## ordered Hf1.5Zr0.5C (space group R-3m, No. 166)
r²SCAN results
ΔHf: -0.74 eV per atom

## Li3Al4AsS6 (space group R3, No. 146)
r²SCAN results
G: 27 GPa
modulus of elasticity: 70 GPa

## Si5O9(C2O4) (space group C2, No. 5), element: C
the Bethe-Salpeter equation for an X-ray absorption spectrum (on r2SCAN's bands) results
Bethe–Salpeter C 1s photoabsorption cross section at the lowest-energy peak: 7.20 Mb

## AuScTe2 (space group P-3m1)
r2SCAN+rVV10 results
ΔHf: -0.77 eV per atom

## LaSiP2F (space group Pca2_1, No. 29)
HSE06 results
calculated bandgap energy: 1.24 eV

## WBO4 (space group I41/amd), temperature: 300
r2SCAN+U results
Γ_4ph/Γ_total of heat-carrying phonons at 300 K (r2SCAN+U, BTE): 3.0 %
r2SCAN+U BTE phonon MFP at 50% thermal conductivity accumulation at 300 K: 146.2 nm

## RuAl2 (space group I4/mmm, No. 139)
Boltzmann transport at a constant relaxation time (r2SCAN's bands fitted to HSE06's, with spin-orbit coupling) results
maximum n-type power factor at 600 K (τ = 10 fs): 89.5 μW/(cm K²)
peak thermoelectric power factor (PF) for electrons along the most favorable axis at 600 K with a constant relaxation time of 10 fs: 108.3 μW/(cm K²)
peak thermoelectric power factor (PF) for holes at 600 K with a constant relaxation time of 10 fs: 42.0 μW/(cm K²)
peak thermoelectric power factor (PF) for holes along the most favourable axis at 600 K with a constant relaxation time of 10 fs: 53.0 μW/(cm K²)
Seebeck coefficient α (no doping, 600 K): 256 μV/K
transport effective mass of electrons for n = 10²⁰ cm⁻³ at 600 K: 0.90 m0

## TiTc2Al (space group Fm-3m, No. 225)
r²SCAN results
ΔHf: -0.41 eV per atom

## SrLa3Te4 (space group Pm-3m, No. 221)
r2SCAN+rVV10 results
cell volume per atom: 34.3 Å^3/atom

## Ni17BeGe6 (space group P4/nmm, No. 129), (101) surface plane, no spin
r²SCAN results
workfunction: 4.41 eV

## BaSr2PbTe4 (space group Pmmm, No. 47)
HSE06 results
calculated lowest direct bandgap: 2.21 eV

## Zr2BeGeTe (space group P-6m2, No. 187), element: Ge
PBEsol, harmonic results
Ge RMS thermal displacement per Cartesian direction at 298 K from PBEsol: 0.063 Å

## Th2SiH2S (space group P-3m1, No. 164)
r²SCAN results
mass density: 8.13 g/cm³
energy above the convex hull of competing phases: -36 meV/atom
atomisation energy per atom: 5.18 eV per atom

## K3Ge (space group P1, No. 1)
r²SCAN results
lowest Drude plasma frequency in any crystal direction: 1.37 eV
intraband plasma frequency maximised over crystal directions: 2.15 eV
plasma frequency along the a axis: 2.15 eV
b-axis plasma energy ħω_p: 1.45 eV
plasma frequency for light polarized along c: 1.48 eV
r.m.s. velocity on the Fermi surface: 3.71 10⁵ m/s

## Na2InHf2N4H (space group R-3m, No. 166), temperature: 300
Boltzmann equation in PET-MAD, on a structure that the potential relaxed and DFT didn't results
wave-like tunneling fraction of κL at 300 K from the Boltzmann transport equation with a machine learning potential: 2.56 %
Γ_4ph/Γ_total of heat-carrying modes (300 K, BTE, ML potential): 7.9 %
phonon mean-free-path at a normalised accumulated thermal conductivity of 0.5 at 300 K (Peierls–Boltzmann equation, ML interatomic potential): 18.9 nm
300 K lattice thermal conductivity (LTC) along a from the Peierls–Boltzmann equation using a machine-learned potential: 13.44 W m-1 K-1
lattice thermal conductivity along the b axis at 300 K from the Boltzmann transport equation with a machine-learning potential: 13.44 W m-1 K-1
c-axis lattice thermal conductivity at 300 K from the Boltzmann transport equation with a machine-learned potential: 2.08 W m-1 K-1

## PaCoGe (space group F-43m), start: HSE06, carriers: holes
G₀W₀@HSE06, with spin-orbit coupling where it matters, at 300 K results
DOS mass of holes mdh from G0W0 quasiparticle bands: 1.82 m0